Simulation summary

rev-vdW-DF2 predicts that O adatom on Mo(110) precovered with 2.7 CH2CHCH2 per nm² (A = 1.12 nm²) has a nearest surface Mo distance from adsorbate O of 2.05 Å.